According to r²SCAN, YTiTaIr₂ (I-4m2) has a reflection dip wavelength λ_dip of 400 nm and a reflectance at the dip of 39 %.
According to r²SCAN, CaHfZr2N4 (Imma) has a reflection dip wavelength λ_dip of 490 nm and a reflectance at the dip of 4 %.
According to r2SCAN+rVV10, La₈P₃NTe₄ (R-3m) has a reflection dip wavelength λ_dip of 740 nm and a reflectance at the dip of 13 %.
According to r²SCAN, La₃ZnIn₂ (P-3m1) has a reflection dip wavelength λ_dip of 390 nm and a reflectance at the dip of 49 %.
According to r²SCAN, Ni2RhBi4 (C2/m) has a reflection dip wavelength λ_dip of 460 nm and a reflectance at the dip of 54 %.
According to r²SCAN, GaGe₂Si (I-42d) has a reflection dip wavelength λ_dip of 590 nm and a reflectance at the dip of 15 %.
At the r²SCAN level, Sc₄Rh₂PtGa (R-3m) shows a reflection dip wavelength λ_dip of 460 nm and a reflectance at the dip of 29 %.
At the r²SCAN level, BaAuGa₂ (R-3m) shows a reflection dip wavelength λ_dip of 480 nm and a reflectance at the dip of 36 %.
At the r2SCAN+rVV10 level, Ag2HgSnTe4 (I-42m) shows a reflection dip wavelength λ_dip of 550 nm and a reflectance at the dip of 28 %.
At the r²SCAN level, Sc₆RuSb₂ (P-62m) shows a reflection dip wavelength λ_dip of 570 nm and a reflectance at the dip of 34 %.
According to r²SCAN, Mg₃Ag₅ (P4/mmm) has a reflection dip wavelength λ_dip of 460 nm and a reflectance at the dip of 64 %.
At the r²SCAN level, HfZr₂Sn (P4/mmm) shows a reflection dip wavelength λ_dip of 580 nm and a reflectance at the dip of 45 %.
According to r²SCAN, Y₆Mg₂₃Sn (Fm-3m) has a reflection dip wavelength λ_dip of 670 nm and a reflectance at the dip of 60 %.
According to r²SCAN, Sc4GaCBi (Cmcm) has a reflection dip wavelength λ_dip of 570 nm and a reflectance at the dip of 40 %.
According to r²SCAN, Pt6InBi (P4/mmm) has a reflection dip wavelength λ_dip of 550 nm and a reflectance at the dip of 59 %.
At the r²SCAN level, Y₂Cu₃Al₅ (Ibam) shows a reflection dip wavelength λ_dip of 630 nm and a reflectance at the dip of 46 %.
At the r²SCAN level, PrCuSi (P6₃/mmc) shows a reflection dip wavelength λ_dip of 490 nm and a reflectance at the dip of 28 %.
According to r²SCAN, VCrMn2 (Fm-3m) has a reflection dip wavelength λ_dip of 400 nm and a reflectance at the dip of 45 %.
At the r²SCAN level, Sr₄Ag₃Ga (Pmm2) shows a reflection dip wavelength λ_dip of 430 nm and a reflectance at the dip of 45 %.
At the r²SCAN level, HgZnF₆ (P-1) shows a reflection dip wavelength λ_dip of 440 nm and a reflectance at the dip of 12 %.
At the r²SCAN level, ScRhCuZn (I-4m2) shows a reflection dip wavelength λ_dip of 600 nm and a reflectance at the dip of 48 %.
At the r²SCAN level, Sc₆IrPt₅ (Cmmm) shows a reflection dip wavelength λ_dip of 460 nm and a reflectance at the dip of 19 %.
At the r²SCAN level, Ga₂Al (C2/m) shows a reflection dip wavelength λ_dip of 580 nm and a reflectance at the dip of 81 %.
According to r²SCAN, RuIr (Pmmn) has a reflection dip wavelength λ_dip of 650 nm and a reflectance at the dip of 64 %.
According to r²SCAN, Ni (I4/mmm) has a reflection dip wavelength λ_dip of 550 nm and a reflectance at the dip of 65 %.
At the r²SCAN level, LaPd₂Ge₂ (P4/nmm) shows a reflection dip wavelength λ_dip of 410 nm and a reflectance at the dip of 31 %.
At the r²SCAN level, Hf₆CuTe₂ (P-62m) shows a reflection dip wavelength λ_dip of 410 nm and a reflectance at the dip of 44 %.
According to r²SCAN, Ag₂F₃ (R-3c) has a reflection dip wavelength λ_dip of 480 nm and a reflectance at the dip of 1 %.
According to r²SCAN, Sc₃Cu₂Zn₉ (Immm) has a reflection dip wavelength λ_dip of 390 nm and a reflectance at the dip of 43 %.
At the r²SCAN level, Sc₃MgIr₈ (P3m1) shows a reflection dip wavelength λ_dip of 700 nm and a reflectance at the dip of 61 %.
At the r²SCAN level, La₃PdAg₂ (Cmmm) shows a reflection dip wavelength λ_dip of 620 nm and a reflectance at the dip of 43 %.
At the r²SCAN level, AuCd-type MoIr shows a reflection dip wavelength λ_dip of 670 nm and a reflectance at the dip of 53 %.